First-principles data

monoclinic WMo$_{3}$Se$_{2}$Te$_{6}$ in Pm was studied in LDA, where its calculated largest energy gap near the Fermi level equals 0.735 eV and its calculated highest occupied to lowest unoccupied eigenvalue gap equals 0.735 eV.
A neutral In interstitial in CsInO2 in P63/mmc (32-atom cell, from the pure elements) was studied in MACE-MPA-0 (machine-learned potential) (remark: doubtful), where its defect formation energy equals 4.82 eV.
Within HSE06, tetragonal Ba$_{2}$ZrHfO$_{6}$ in P4/mmm is found to have a calculated E$_{gap}$ of 4.71 eV.
Within PET-OMat-S (machine-learned potential), monoclinic In$_{2}$Ga$_{3}$AlSb$_{6}$ in Cm is found to have a bulk modulus B$_{0}$ of 41 GPa.